Computed values

With r²SCAN+rVV10, we obtain for ScOBr in I4/m, No. 87 a net moment of 0.00 μB/atom.

Calculations on Ti6IrNbO16 in C2/m, No. 12 with r²SCAN+U yield a net moment of 0.00 μB/atom.

Calculations on Ti2SiC3 in R3m with DFT (r2SCAN) (remark: the magnetic order is undecided) yield a net moment of 0.04 μB/atom.

With r²SCAN+rVV10, we obtain for MgGa2S4 in Fd-3m, No. 227 a net moment of 0.00 μB/atom.

Calculations on Hg4ZnAs2Cl4 in I-4, No. 82 with r²SCAN+rVV10 yield a net moment of 0.00 μB/atom.

With DFT (r2SCAN), we obtain for Ti4ON3 in Pm-3m a net moment of 0.00 μB/atom.

With DFT (r2SCAN), we obtain for Hf2IrAl3 in R-3m a net moment of 0.00 μB/atom.

Calculations on Ta6Nb4O7 in P4/mmm with DFT (PBEsol) yield a net moment of 0.00 μB/atom.

With r²SCAN+rVV10, we obtain for ScGe2SbTe6 in R3, No. 146 a net moment of 0.00 μB/atom.

With r²SCAN+rVV10, we obtain for Y3Pd7Au2 in Cmmm, No. 65 a net moment of 0.00 μB/atom.

With DFT (r2SCAN), we obtain for K8Pd6Se13 in R-3m a net moment of 0.00 μB/atom.

Calculations on KI in Cmcm, No. 63 with DFT (r2SCAN) yield a net moment of 0.00 μB/atom.

Calculations on Li2Ti3Pd2AuTlAl2 in Imm2, No. 44 with B3LYP yield a net moment of 0.00 μB/atom.

Calculations on CsRu(CN)3 in P4bm, No. 100 with r²SCAN+rVV10 yield a net moment of 0.00 μB/atom.

With r²SCAN+rVV10, we obtain for L10 CuAu in P4/mmm a net moment of 0.00 μB/atom.

Calculations on SrPb4Te5 in I4/mmm, No. 139 with r²SCAN+rVV10 yield a net moment of 0.00 μB/atom.